Calculated properties

We ran r²SCAN on Pd32C (Pm-3m) (no spin) and found that its cell volume per atom is 14.7 Å³/atom.
We ran r²SCAN on the (111) facet of L12 YPd3 and found that its γ_surf is 1.49 J m⁻².
We ran r2SCAN+rVV10 on spinel Lu2CdSe4 and found that its minimum CB to CB+1 separation ΔE_min around the CBM is 1.26 eV, its electron effective mass in the lightest direction is 0.21 m_e, its heaviest principal electron mass is 0.21 m_e, its magnitude of the exchange splitting of the conduction band edge is 0.00 eV, its interband spacing to the next-higher band at the electron band edge is 1.33 eV and its smallest energy separation to the next band among states near the valence band maximum is 0.00 eV.
We ran HSE06, on the structure from r2SCAN+U on spinel nickel orthogermanate and found that its electronic part of the relative permittivity (ε_el) is 4.12.
We ran r2SCAN+U on Li6Co5(P2O7)4 (P-1) and found that its formation energy is -2.33 eV/atom.
We ran r2SCAN+U on Zn2Fe7O12 (I41/amd) and found that its crystal density is 5.21 g cm⁻³ and its decomposition energy ΔE_d (compound minus competing phases) is 6 meV atom⁻¹.
We ran r2SCAN+U on Mn24SnSi7O32F16 (Cm) and found that its total magnetic moment per atom is 0.00 Bohr magnetons per atom.
We ran r2SCAN with the RPA's correction on a neutral oxygen monovacancy (V_O) in zircon-type yttrium orthoarsenate and found that its energy to create a vacancy of the most electronegative constituent (RPA-corrected) is 3.32 eV.
When SnGe (F-43m) is calculated with r2SCAN+rVV10, the formation energy is 0.03 eV/atom.
When AgCu2PS4 (Pmn2_1) is calculated with r²SCAN, the formation energy is -0.34 eV/atom.
When silicon incorporated on the selenium sublattice (Si_Se) in Ag2HgGeSe2S2 (C2) is calculated with the study of a defect (r2SCAN+rVV10, against HSE06's band edges), the ΔH_f of the defect at E_F = E_VBM + E_g/2 in its most favorable growth limit is 2.59 eV.
We ran r²SCAN on the (311) facet of L21 Cu2ZrAl and found that its γ_surf is 1.93 J m⁻².
We ran r2SCAN+U on ZnMn2F6 (P4_2/mnm) and found that its cell volume per atom is 12.6 Å³/atom.
When the (110) facet of HgGeSe (P2_1/m) is calculated with r2SCAN+rVV10, the γ_surf is 0.36 J m⁻².
We ran r²SCAN on BZO (R-3) and found that its bulk modulus B_0 is 107 GPa.
When V5B6 (Cmmm) is calculated with PBEsol, the cell volume per atom is 8.5 Å³/atom.